Calculated properties

1. MgZn3O4 (Amm2), neutral Zn vacancy (site 1 of 2), 32-atom cell, from the pure elements: r2SCAN meta-GGA (remark: doubtful: it includes the strain energy of another functional's geometry) E_f 6.24 eV
2. gold indium tin antimonide Au2InSn2Sb (P-4m2, No. 115), neutral antisite Sn on the Sb sublattice (SnSb), relative to the pure elements, supercell of 24 atoms: DFT (PBEsol) E_f -0.31 eV
3. ZrSiO4 (F-43m), neutral O vacancy, 24-atom cell, from the pure elements: DFT (PBE) E_f 5.85 eV
4. Al3Ga3As4Bi2 (Cm), neutral Ga-on-As antisite (site 2 of 2), 48-atom cell, from the pure elements: MACE-MPA-0 (machine-learned potential) E_f 1.15 eV
5. PdSbSe (P2_13, No. 198), neutral antisite Pd on the Se sublattice (PdSe), relative to the pure elements, supercell of 24 atoms: r2SCAN meta-GGA (remark: doubtful: it includes the strain energy of another functional's geometry) E_f 1.18 eV
6. ordered Sn0.5Ge0.5O2 (Cmmm, No. 65), neutral antisite Ge on the Sn sublattice (GeSn), relative to the pure elements, supercell of 24 atoms: r2SCAN meta-GGA (remark: doubtful: it includes the strain energy of another functional's geometry) E_f 0.51 eV
7. ordered W0.5Mo0.5S2 (P-6m2, No. 187), neutral interstitial Cu (Cu_i), biaxially strained by +3% in the (0001) plane, supercell of 24 atoms, pure-element chemical potentials: PET-OMat-S+D3(BJ) (machine-learned potential) E_f 0.74 eV
8. LaRh3B2 (P6/mmm), neutral Rh vacancy, 36-atom cell, from the pure elements: MACE-MPA-0 (machine-learned potential) E_f 2.87 eV
9. α-PbO2-type ZnF2, neutral Zn vacancy (VZn), 24-atom host supercell, F-rich regime: DFT-LDA (remark: doubtful: it includes the strain energy of another functional's geometry) E_f 0.45 eV
10. Al (Fm-3m), neutral Al vacancy, 27-atom cell, from the pure elements: DFT (PBE) (remark: doubtful: it includes the strain energy of another functional's geometry) E_f 0.55 eV; vs observed: Al (Fm-3m): vacancy formation energy 0.7 eV
11. SnGe6C (P3m1, No. 156), neutral Ge vacancy (VGe) (site 6 of 6), relative to the pure elements, supercell of 32 atoms: MACE-MPA-0 (machine-learned potential) E_f 1.42 eV
12. ZrTiCN (R3m, No. 160), neutral Ti vacancy (VTi), relative to the pure elements, supercell of 28 atoms: PET-OMAD-S (machine-learned potential) E_f 6.43 eV
13. calcium manganese nitride Ca6MnN5 (P6_3/mcm, No. 193), neutral Ca interstitial (Ca_i), relative to the pure elements, supercell of 24 atoms: DFT (PBE) (remark: doubtful: it includes the strain energy of another functional's geometry) E_f 3.12 eV
14. tantalum niobium molybdenum silicide TaNbMoSi6 (P2, No. 3), neutral Nb vacancy (VNb), relative to the pure elements, supercell of 36 atoms: DFT (PBE) E_f 3.35 eV
15. As2O5 (Fdd2, No. 43), neutral O vacancy (VO) (site 1 of 3), 28-atom host supercell, O-rich regime: MACE-MPA-0 (machine-learned potential) E_f 0.39 eV
16. ordered Mg0.5Zn0.5O (C2/m, No. 12), neutral Zn vacancy (VZn), relative to the pure elements, supercell of 48 atoms: DFT (PBEsol) E_f 4.42 eV